DFT results

The (100) surface of Ge7Se in P2/m was studied in r2SCAN, where its work function equals 4.73 eV. Within r²SCAN+U, NbTiO3N in Amm2 is found to have an E_form of -2.58 eV per atom. Within r2SCAN, AgCuSb2Se4 in P21/m is found to have a total magnetic moment per atom of 0.00 μB/atom. Within r2SCAN, ScHS in I41md is found to have a total magnetic moment per atom of 0.00 μB/atom. Within Ziman's formula (on r²SCAN's electron-phonon coupling, with PBEsol's spin-orbit correction), Sn3Zr5O in P6_3/mcm (spin-orbit: if heavy) is found to have a r2SCAN phonon-limited temperature coefficient of resistivity α at 300 K with any correction for spin-orbit coupling of 0.366 % per K. Within r2SCAN, AlCsSi16 in Fd-3m is found to have a cell volume per atom of 22.5 A^3/atom. TaVC2 in R-3m was studied in r2SCAN, where its ρ equals 10.49 g cm⁻³, its energy above the convex hull of competing phases equals 62 meV per atom and its density of states at the Fermi level equals 0.35 per eV per atom. Within r²SCAN+rVV10, BeAlAsSe in Pmn21 is found to have a calculated direct gap E_g^dir of 1.82 eV. Ga2OF4 in P-3c1 was studied in r2SCAN, where its ρ equals 4.90 g cm⁻³, its energy above the convex hull of competing phases equals 53 meV per atom and its energy of cohesion equals 4.37 eV per atom. Cd2AgAsI2 in I-4m2 was studied in r2SCAN, where its ρ equals 5.34 g cm⁻³, its energy above the convex hull of competing phases equals 73 meV per atom and its energy of cohesion equals 2.09 eV per atom. NiAs-type MgSe was studied in r2SCAN, where its cell volume per atom equals 20.4 A^3/atom. Within the Boltzmann equation for a metal (on r²SCAN's electron-phonon coupling, with PBEsol's spin-orbit correction), Zr3C2Te in P6_3/mmc (spin-orbit: if heavy) is found to have a phonon-limited electrical resistivity at 300 K of 20.92 μΩ-cm, a minimum over directions of the phonon-limited resistivity ρ at 300 K (r2SCAN, with SOC correction if any) of 17.85 μΩ-cm, a maximum-to-minimum directional resistivity ratio from r2SCAN with any spin-orbit coupling correction of 1.79, a conduction-electron mean free path at 300 K calculated with r2SCAN plus any correction for spin-orbit interaction of 15.9 nm, a r2SCAN Drude scattering time τ of electrons at 300 K, including any SOC correction of 26.5 fs and an electrical resistivity of a square nanowire 8 nm wide at 300 K (r2SCAN, with any SOC correction) of 46.2 μΩ-cm. wurtzite MgTe was studied in r²SCAN, of the electrons alone, at long wavelengths, where its birefringence Δn equals 0.021 and its real part of the refractive index equals 2.225. TiNb2MoC4 in R-3m was studied in r2SCAN, where its shear modulus equals 207 GPa and its E-modulus equals 507 GPa. Within r2SCAN, Sn4In17Mg4Y5N30 in P3 (temperature: 300, grain: 50) is found to have a c-axis phonon thermal conductivity κ_ph at T = 300 K (Boltzmann transport equation, r²SCAN meta-GGA) of 11.28 W/m-K and a κ_L/κ_L,bulk for a grain size of 50 nm (r2SCAN, 300 K) of 31 %. Ti3Po2O10 in P1 was studied in r²SCAN, of the electrons alone, at long wavelengths, where its real part of the refractive index equals 2.484 and its birefringence Δn equals 0.222. half-Heusler SnPtTi was studied in r2SCAN, where its total magnetic moment per atom equals 0.00 μB/atom. AgCdGaSiP2S2 in P-421m was studied in r2SCAN, where its calculated electronic band gap equals 1.74 eV. Within derived from HSE06, and from the Bethe-Salpeter equation (on r²SCAN's bands, from G0W0's gap), with any spin-orbit correction, In4Ge(PF6)4Cl2 in C2 (gap: G0W0) is found to have an optical gap (first bright exciton, SOC-corrected) of 5.79 eV. Within r2SCAN, LiAuGe2Cl6 in R-3 is found to have an E_form of -1.05 eV per atom. ordered WTe0.5S1.5 in R3m was studied in r²SCAN+rVV10, where its total magnetic moment per atom equals 0.00 μB/atom. Within PBEsol, PdPt2Al6 in P-3m1 is found to have a ρ of 7.12 g cm⁻³ and a density of states at the Fermi level of 0.39 per eV per atom. Within r2SCAN, Ga2Ni3SbO8 in R-3m is found to have a ρ of 6.20 g cm⁻³, an energy above the convex hull of competing phases of 106 meV per atom, an energy of cohesion of 4.70 eV per atom and a density of states at the Fermi level of 0.13 per eV per atom. Ti3La2O9 in C2/m was studied in r²SCANh, where its total magnetic moment per atom equals 0.00 μB/atom.